When La3FeAl3Si2 (10-10) (P-62m, No. 189) (film thickness 18.3 Å) is calculated with vdW-DF3-opt1 (remark: doubtful: it includes the strain energy of another functional's geometry), the surface energy σ is 1.22 J m⁻².
When Pd5Au2Zn2 (100) (C2/m, No. 12) (film thickness 11.2 Å) is calculated with PBEsol, the vacuum work function is 4.85 eV.
We ran PBEsol on the (010) surface of CoPTe (P21/c) (8.7 Å film) and found that its vacuum work function is 4.82 eV.
When ordered InP0.2As0.8 (100) (Imm2, No. 44) (film thickness 6.4 Å) is calculated with PBEsol, the electron affinity (EA) is 4.60 eV.
We ran HSE06 on β-W-type Nb3In and found that its electronic density of states near the Fermi level (within about 0.4 eV) is 1.062 states/eV per atom.
We ran r2SCAN+D4 on a neutral H vacancy defect (Vac_{H}) in HInO2 (P2_13, No. 198) (64-site supercell) and found that its net spin magnetic moment per cell is 1 μ_B and its largest single-site spin moment (m_max) is 0.553 μ_B.
We ran HSE12 on ordered Mg0.5Zn0.5SiO3 (001) (C2/c, No. 15) (film thickness 9.9 Å) and found that its computed minimum direct band gap is 4.884 eV.
When a substitutional C impurity at the P site (C_{P}) in BeGePAs (I2_12_12_1, No. 24) (sublattice concentration 1/16) is calculated with r2SCAN+D3(BJ)-ATM (remark: doubtful), the substitutional energy is 2.53 eV.
When TiPo (11-20) (P6_3/mmc, No. 194) (film thickness 7.4 Å) is calculated with r2SCAN, the vacuum work function is 3.97 eV.
We ran r2SCAN on AuCuSn (P4/nmm) (remark: doubtful: two programs disagree under PBEsol) and found that its optical reflectance for 589 nm light is 76.77 % and its optical constant n at 193 nm is 0.985.
When Zr2Pt3Si4 (110) (Cmce, No. 64) (film thickness 5.1 Å) is calculated with SevenNet-l3i5 (machine-learned potential), the surface energy σ is 1.32 J m⁻².
When a substitutional Al impurity at the In site (Al_{In}) in InGa5S6 (P3m1, No. 156) (sublattice concentration 1/4) is calculated with HSE06+D3(BJ) (remark: doubtful: it includes the strain energy of another functional's geometry), the substitutional energy is -1.07 eV.
We ran HSE06 on MgRh2PtB (P4/mmm, No. 123) and found that its electronic density of states near the Fermi level (within about 0.4 eV) is 0.477 states/eV per atom.
We ran PBEsol on a slab cut parallel to the (100) plane of ZrPd2Zn2 (thickness t ≈ 11 Å (ordered-cell indices), Au substitution at the outermost Pd sites) and found that its vacuum work function is 4.66 eV.
When Rb2CuTaS4 (100) (Fddd, No. 70) (film thickness 4.1 Å) is calculated with PBEsol, the vacuum work function is 3.53 eV.
When FrAgSnCl4F2 (C2, No. 5) is calculated with PBEsol, the compression modulus is 10 GPa.